{"compound": "monoclinic Tl2LaAcSe2S2", "space_group": "P2/m, no. 10", "system": "+0.75% shear deformation between [010] and [100]", "method": "DFT (PBEsol)", "ΔE vs. the undeformed cell [meV atom⁻¹]": 0.130, "τ [GPa]": 0.182}
{"compound": "Ti3Si4C7", "space_group": "R3m", "system": "+2% biaxial strain in the (10-10) plane", "method": "BEEF-vdW", "ΔE vs. the undeformed cell [meV atom⁻¹]": 11.30, "⟨σ∥⟩ (tension positive) [GPa]": 7.650}